Formula; Symmetry; Case; Theory; Remark; Energy of formation [eV/atom]
In3Se4; Fd-3m; -; DFT-LDA; -; -0.47
As2Cs3Na2Rb; P3m1; -; WC; doubtful: it includes the strain energy of another functional's geometry; -0.34
CoHf2Ni3Si4; P-4m2; -; rVV10; -; -0.66
Ni6Sc2Si; P-3m1; -; r2SCAN meta-GGA; -; -0.52
HfIn2N4Zr; Imma; -; DFT (PBEsol); -; -0.79
ScSe; P63/mmc; -; PET-MAD-S 1.6 (machine-learned potential); -; -1.82
Ag8Al3Ga3; Pm; -; DFT (PBEsol); -; -0.04
Ga2In2SSe3; Pm; -; rev-vdW-DF2; -; -0.54
Cu3InPd4Sn; Cm; -; r2SCAN+rVV10; doubtful: it includes the strain energy of another functional's geometry; -0.35
MgVO3; Cmcm; -; SCAN+rVV10; doubtful: it includes the strain energy of another functional's geometry; -2.90
Sb4As2Te3Se; Cm; -; HSE06+D3(BJ); doubtful: it includes the strain energy of another functional's geometry; -0.06
Ga2NiRh3; P-3m1; -; r2SCAN+rVV10; doubtful: it includes the strain energy of another functional's geometry; -0.55
GeO6Pb2Si; Fm-3m; -; MACE-MPA-0 (machine-learned potential); -; -1.67
Al2GeTe; I-42d; -; PBEsol+D3; doubtful: it includes the strain energy of another functional's geometry; -0.14
CoGa3Ti2; P63/mmc; -; PET-OMat-S (machine-learned potential); -; -0.41
Ga8Al3; C2/m; -; r2SCAN+SOC; doubtful: it includes the strain energy of another functional's geometry; 0.12
ZrPd2Au; I4/mmm; -; r2SCAN+SOC; doubtful: it includes the strain energy of another functional's geometry; -0.77
Cu4Pt3; R3; -; r2SCAN meta-GGA; doubtful: it includes the strain energy of another functional's geometry; -0.12
SSbSc2; R3m; -; DFT (PBEsol); -; -1.43
Cl6GeLiNaPb; R3; -; HSE06 hybrid DFT; -; -1.36
Ba6GaSb2; P-62m; -; rVV10; doubtful: it includes the strain energy of another functional's geometry; -0.69
Ga4NiTi5; P4/mmm; -; DFT-LDA; doubtful: it includes the strain energy of another functional's geometry; -0.51
Ti3Cu6Al; Amm2; -; PET-OMat-S (machine-learned potential); -; -0.15
PtTa2S4Se2; C2/m; -; HSE06+D3(BJ); -; -1.00
MoSi2-type Al2Os; -; -; LAK; doubtful: it includes the strain energy of another functional's geometry; -0.70
Ag2Br6Mo; R-3; sheet, layer count 1; r2SCAN+rVV10; -; -0.70
C2HfSi; P63mc; -; HSE06 hybrid DFT; doubtful: it includes the strain energy of another functional's geometry; -0.14
CuGe4Ni2; R-3m; -; DFT (PBEsol); -; -0.19
FePtCu; Imm2; -; HSE06 hybrid DFT; doubtful: it includes the strain energy of another functional's geometry; -0.30
Ir2Mn2Ni5; C2/m; -; MACE-MPA-0 (machine-learned potential); -; -0.08
CrN3Zr2; Immm; -; HSE06 hybrid DFT; doubtful: it includes the strain energy of another functional's geometry; -1.41
Nb3TaC3; Cmcm; -; r2SCAN+SOC; doubtful: it includes the strain energy of another functional's geometry; -0.65